compound; symmetry; case; functional; remark; result
orthorhombic Ag2BaGeS2Se2; Fmm2, #42; -; PBEsol; doubtful: the cell and its end members may not have kept one structure; enthalpy of mixing ΔH_mix from the I-42m end members BaAg2GeS4 and BaAg2GeSe4 7.842 meV atom⁻¹
orthorhombic ordered AgGe0.5Si0.5S2; Pmn2_1, #31; -; LDA; doubtful: it includes the strain energy of another functional's geometry; formation energy from the elements -0.39 eV per atom
2H-Te2W; -; Ni(W), 1-in-8 replacement; rVV10; doubtful; energy of substitution 1.25 eV
monoclinic Ag2Ba2Se5Th; C2/m, #12; La(Ba), 1-in-6 replacement; MACE-MPA-0+D3(BJ) (machine-learned potential); -; energy of substitution 0.08 eV
(010)-oriented monoclinic Mo5Nb surface; C2/m, #12; 4.5 Å thick film; BEEF-vdW; -; calculated energy band gap 0.00 eV
cubic BHf2Ir6; Fm-3m, #225; -; mBEEF; -; mean atomic volume 14.0 Å³ per atom
cubic AlCr6P; Pm-3, #200; Fe(Cr), 1-in-24 replacement; HSE06; -; N(E) within ~0.4 eV of EF 0.484 states/eV per atom
tetragonal AgBa4Mg3; P4/mmm, #123; In(Mg) (14-fold site), 1-in-12 replacement; HSE06; doubtful; energy of substitution -0.86 eV
Hf6FeAs2; P-62m; -; PBEsol; doubtful; "single-crystal elastic constant C13 95.25 GPa; single-crystal elastic constant C33 235.0 GPa"
trigonal AcLi2NaP2; P-3m1, #164; Li(Na)^{0}, periodic cell with 54 atoms; PBEsol; -; "calculated widest band gap in the vicinity of the Fermi level 0.812 eV; calculated E_LUMO − E_HOMO 0.812 eV"
Mg2CdZnTe4; Amm2; In substituting for Cd, 1 in 4; PET-OMat-S (machine-learned potential); -; energy of substitution 0.63 eV
trigonal Pt2SSe5Ta; P3m1, #156; Sb(S), 1-in-4 replacement; rVV10; -; N(E) within ~0.4 eV of EF 0.350 states/eV per atom